First-principles data

Within RPBE, a (100)-oriented IrPbSnGe surface in P21/c (slab: large) is found to have an adsorption energy of C by RPBE of 3.98 eV, an adsorption energy of CH3 by RPBE of 1.12 eV and an adsorption energy of C less that of CH3 by RPBE of 2.86 eV.
a (001)-oriented Ni2SnGe surface in Pmmn (slab: large) was studied in RPBE, where its adsorption energy of C by RPBE equals 3.56 eV.
The (110) surface of Zr8Ru7OsTe8 in F-43m was studied in RPBE, where its adsorption energy of C by RPBE equals 2.44 eV.
a (012)-oriented Ni2GeSb surface in Pmmn (slab: large) was studied in RPBE, where its adsorption energy of C by RPBE equals 3.17 eV, its adsorption energy of CH3 by RPBE equals 0.67 eV and its adsorption energy of C less that of CH3 by RPBE equals 2.50 eV.
a (101)-oriented TbPtGe surface in Pnma was studied in RPBE, where its adsorption energy of C by RPBE equals 2.85 eV.
a (112)-oriented Sr10GaGe5 surface in I422 was studied in RPBE, where its adsorption energy of C by RPBE equals 2.88 eV.
Within RPBE, a (0001)-oriented Ti2Ni5Pd surface in P3m1 is found to have an adsorption energy of C by RPBE of 3.94 eV.
Within RPBE, a (201)-oriented MgPd2Al2 surface in P4/mbm is found to have an adsorption energy of C by RPBE of 2.82 eV, an adsorption energy of CH3 by RPBE of 0.64 eV and an adsorption energy of C less that of CH3 by RPBE of 2.18 eV.